Task: estimate the LDA on r2SCAN+rVV10 geometries result for a free-standing (011) film of 8 cation layers cut from monoclinic (P21/c) ZrO2 (with 1 × (O replaced by 2 F) on each face per 38 Å² cell) (remark: not checked against measurements).
Answer: surface energy (mean of both faces, relative to the crystal and free HF and H2O at 0 K) 0.33 J/m^2, energy with respect to the bulk monoclinic (P21/c) phase and isolated HF and H2O molecules at 0 K 97.9 meV per cation, reaction energy relative to the bare film per O replaced by 2 F, consuming HF and releasing H2O (negative if favorable) -3.216 eV and magnitude of the vacuum-level step across the film 0.00 eV

Task: estimate the PBEsol on r2SCAN+rVV10 geometries result for a vacuum-separated HfO2 (101) slab containing 5 cation planes and constructed from the tetragonal structure (space group P42/nmc) (indices w.r.t. 3.6×3.6×5.2 Å cell, 1×2 in-plane repeat, clean) (remark: not checked against measurements; it may have no barrier to the lower form; only metastable).
Answer: surface energy (mean of both faces) 1.22 J/m^2, energy with respect to the bulk monoclinic (P21/c) phase 476.3 meV per cation and magnitude of the vacuum-level step across the film 0.01 eV

Q: What does one-shot HSE06 on r2SCAN+rVV10 orbitals and geometries give for a freestanding (211)-oriented antipolar Pbca Hf0.5Zr0.5O2 thin film with a thickness of 3 cation layers (Miller indices referred to a 10.0 × 5.2 × 5.1 Å cell, alternating Hf and Zr planes, clean surface) (remark: not checked against measurements)?
A: The surface energy (mean of both faces) is 1.20 J/m^2, the energy with respect to the bulk monoclinic (P21/c) phase is 616.6 meV per cation and the energy of the parent bulk crystal relative to the bulk monoclinic (P21/c) phase is 54.8 meV per cation.